formula & symmetry & case & method & remark & substitution energy [eV] \\
\hline
ordered Cd₀.₁₂₅Hg₀.₈₇₅Te & Cm & substitutional selenium on the tellurium site (site 3 of 8), 1 of 24 replaced & r²SCAN+D4 & doubtful: it includes the strain energy of another functional's geometry & -0.06 \\
ordered Ga₀.₂₅Al₀.₇₅As₀.₅Sb₀.₅ & P3m1 & substitutional mercury on the gallium site, 1 of 4 replaced & LDA & doubtful: it includes the strain energy of another functional's geometry & 0.80 \\
L21 Co₂MnGa & - & substitutional zinc on the manganese site, 1 of 8 replaced & PET-OMat-S (machine-learned potential) & - & 0.56 \\
Ca₂WO₅ & C2 & substitutional scandium on the calcium site, 1 of 8 replaced & r²SCAN+D3(BJ)-ATM & doubtful: it includes the strain energy of another functional's geometry & 0.00 \\
Al₄HfZr₂C₆ & R3m & substitutional cadmium on the aluminum site (site 2 of 4), 1 of 16 replaced & r²SCAN & - & 3.42 \\
In₃N₂P & Cc & substitutional germanium on the phosphorus site, 1 of 6 replaced & r²SCAN+D3(BJ)-ATM & doubtful: it includes the strain energy of another functional's geometry & 1.88 \\
Y₃Zn₉Al₂ & C2/m & substitutional germanium on the aluminum site, 1 of 4 replaced & HSE06 & doubtful: it includes the strain energy of another functional's geometry & 0.01 \\
Au₃Ag₂Bi₃ & P6₃/mcm & substitutional cadmium on the silver site, 1 of 8 replaced & GGA-PBEsol & - & -0.21 \\
Zn3Ta2O8 & C2/c & Pd substituting for Ta, 1 in 4 & r²SCAN & - & 10.84 \\
Hg2Mo2O7 & P2/c & Nb substituting for Mo, 1 in 8 & HSE06 & doubtful: it includes the strain energy of another functional's geometry & -0.35 \\
ordered CdS₀.₅Se₀.₅ & P4̄m2 & substitutional tellurium on the selenium site, 1 of 8 replaced & LDA & doubtful: it includes the strain energy of another functional's geometry & 0.47 \\
K₂AgSb & Cmcm & substitutional cadmium on the silver site, 1 of 8 replaced & HSE06 & doubtful: it includes the strain energy of another functional's geometry & 0.87 \\
AuAg7 & Fm-3m & Mg substituting for Ag (next to 12 Ag), 1 in 28 & r²SCAN+SOC & - & -0.43 \\
WAl₅ & P6₃22 & substitutional platinum on the aluminum site (site 3 of 3), 1 of 30 replaced & SCAN+rVV10 & doubtful: it includes the strain energy of another functional's geometry & -1.83 \\
Zr₃RuRh₂ & P3̄m1 & substitutional hafnium on the zirconium site (next to 5 Rh and 3 Ru), 1 of 18 replaced & r²SCAN+D3(BJ)+SOC & doubtful: it includes the strain energy of another functional's geometry & -0.19 \\
Y₂Ir₄NiGa₃ & C222 & substitutional iron on the iridium site (site 1 of 3), 1 of 12 replaced & GGA-PBEsol & - & 0.77 \\